MACE-MPA-0 (machine-learned potential) predicts that YGaO3 (space group R32, No. 155) has a C44 of 53.50 GPa, a Poisson's ratio (Voigt–Reuss–Hill average) of 0.335, a speed of sound (longitudinal, polycrystalline) of 6.553 km/s, a transverse elastic wave velocity in the polycrystal of 3.266 km/s and a θD from the mean sound velocity of 470.4 K.
MACE-MPA-0 (machine-learned potential) gives NiCu2Al4 (space group R3m, No. 160) a C44 of 39.19 GPa.
PET-OMAD-S (machine-learned potential) gives TaP (space group P-6m2, No. 187) a C44 of 191.0 GPa.
PET-OMat-S (machine-learned potential) gives EuSnN2 (space group P3m1, No. 156) a C44 of 16.85 GPa, a Poisson's ratio (Voigt–Reuss–Hill average) of 0.395, a speed of sound (longitudinal, polycrystalline) of 4.013 km/s, a transverse elastic wave velocity in the polycrystal of 1.671 km/s and a θD from the mean sound velocity of 212.9 K.
MACE-MPA-0 (machine-learned potential) predicts that Li2BaMgAs2O8 (space group P-3, No. 147) has a C44 of 47.50 GPa, a highest Gamma-point phonon wavenumber of the calculated cell of 807.7 cm-1, a Poisson's ratio (Voigt–Reuss–Hill average) of 0.254, a speed of sound (longitudinal, polycrystalline) of 5.819 km/s, a transverse elastic wave velocity in the polycrystal of 3.340 km/s and a θD from the mean sound velocity of 476.1 K.
Stillinger-Weber (force field) gives ordered Cd0.4Zn0.6S0.8Se0.2 (space group R3m, No. 160) a C44 of 34.83 GPa.
MEAM (force field) gives MnFeNi (space group I4mm, No. 107) a C44 of 69.59 GPa.
PBEsol gives In5P2As2Sb (space group I-4m2) (remark: doubtful) a C44 of 34.20 GPa, a Poisson's ratio (Voigt–Reuss–Hill average) of 0.301, a calculated Vickers hardness (empirical relation) of 3.888 GPa, a speed of sound (longitudinal, polycrystalline) of 4.121 km/s, a transverse elastic wave velocity in the polycrystal of 2.197 km/s and a θD from the mean sound velocity of 239.9 K.
SevenNet-0 (machine-learned potential) gives ScInGa2O6 (space group P-3m1, No. 164) a C44 of 86.82 GPa.
MACE-MPA-0 (machine-learned potential) gives ScBiGa2O6 (space group R3, No. 146) a C44 of 51.83 GPa, a highest Gamma-point phonon wavenumber of the calculated cell of 617.9 cm-1, a Poisson's ratio (Voigt–Reuss–Hill average) of 0.312, a speed of sound (longitudinal, polycrystalline) of 5.513 km/s, a transverse elastic wave velocity in the polycrystal of 2.881 km/s and a θD from the mean sound velocity of 421.0 K.
PBEsol predicts that zircon-type ThSiO4 has a C44 of 60.66 GPa, a Poisson's ratio (Voigt–Reuss–Hill average) of 0.347, a speed of sound (longitudinal, polycrystalline) of 6.166 km/s, a transverse elastic wave velocity in the polycrystal of 2.983 km/s and a θD from the mean sound velocity of 420.8 K.
PBEsol predicts that ordered Si0.75Ge0.25 (space group P-4m2, No. 115) has a C44 of 71.54 GPa.
SevenNet-0+D3(BJ) (machine-learned potential) predicts that HfGeZrTiO8 (space group I-4, No. 82) has a C44 of 50.37 GPa, a highest Gamma-point phonon wavenumber of the calculated cell of 739.0 cm-1, an excess enthalpy over a mechanical mixture of I-4 Hf2ZrTiO8 and I-4 Ge2ZrTiO8 of -51.67 meV per atom, a Poisson's ratio (Voigt–Reuss–Hill average) of 0.381, a speed of sound (longitudinal, polycrystalline) of 6.483 km/s and a transverse elastic wave velocity in the polycrystal of 2.842 km/s.
PET-OMat-S (machine-learned potential) gives Mo4FeCoB4 (space group P4/m) a C44 of 206.9 GPa and a Poisson's ratio (Voigt–Reuss–Hill average) of 0.285.
PET-OMAD-S (machine-learned potential) gives Ta3Nb2VN6 (space group P31m, No. 157) a C44 of 186.8 GPa, a highest Gamma-point phonon wavenumber of the calculated cell of 694.0 cm-1 and an excess enthalpy over a mechanical mixture of P31m TaNbN2 and P31m TaVN2 of -6.765 meV per atom.
PBEsol gives ordered Hg0.5Zn0.5Se (space group P3m1, No. 156) (remark: doubtful) a C44 of 16.63 GPa, a Poisson's ratio (Voigt–Reuss–Hill average) of 0.354, a speed of sound (longitudinal, polycrystalline) of 3.404 km/s, a transverse elastic wave velocity in the polycrystal of 1.618 km/s and a θD from the mean sound velocity of 184.1 K.
PET-OMat-S (machine-learned potential) gives PVO4 (space group I-4, No. 82) a C44 of 5.32 GPa.
PET-OMAD-S (machine-learned potential) gives TiCuAl4 (space group I4/mmm, No. 139) a C44 of 51.07 GPa.
PET-OMAD-S (machine-learned potential) predicts that Pb4SnSeTe4 (space group R3m, No. 160) has a C44 of 40.51 GPa, a Poisson's ratio (Voigt–Reuss–Hill average) of 0.293, a speed of sound (longitudinal, polycrystalline) of 2.949 km/s, a transverse elastic wave velocity in the polycrystal of 1.595 km/s and a θD from the mean sound velocity of 167.1 K.
SevenNet-0 (machine-learned potential) gives BiGaO3 (space group R32, No. 155) a C44 of 34.56 GPa and a highest Gamma-point phonon wavenumber of the calculated cell of 562.1 cm-1.
MACE-MPA-0 (machine-learned potential) predicts that ordered In0.5Al0.5GaO3 (space group R3, No. 146) has a C44 of 73.66 GPa, a highest Gamma-point phonon wavenumber of the calculated cell of 650.2 cm-1, an excess enthalpy over a mechanical mixture of R3 InGa3O6 and R3 InAl3O6 of -3.591 meV per atom, a Poisson's ratio (Voigt–Reuss–Hill average) of 0.300, a speed of sound (longitudinal, polycrystalline) of 7.002 km/s and a transverse elastic wave velocity in the polycrystal of 3.745 km/s.
r2SCAN gives chalcopyrite CdGeAs2 (space group I-42d) a C44 of 42.33 GPa, a Poisson's ratio (Voigt–Reuss–Hill average) of 0.284, a speed of sound (longitudinal, polycrystalline) of 4.322 km/s, a transverse elastic wave velocity in the polycrystal of 2.374 km/s and a θD from the mean sound velocity of 268.5 K. Measurements on it find a C44 of 43.2 GPa (single crystal), a Poisson's ratio of 0.32, a longitudinal speed of sound of 3.78 km/s and a Debye temperature of 257 K (chalcopyrite, 4.2 K, from elastic constants).
GFN1-xTB (tight binding) predicts that Sn2Ge7Si3 (space group P3m1) has a C44 of 21.91 GPa, a Poisson's ratio (Voigt–Reuss–Hill average) of 0.324 and a calculated Vickers hardness (empirical relation) of 4.130 GPa.
r2SCAN gives Sc2AlN3 (space group I4/mmm, No. 139) a C44 of 195.8 GPa.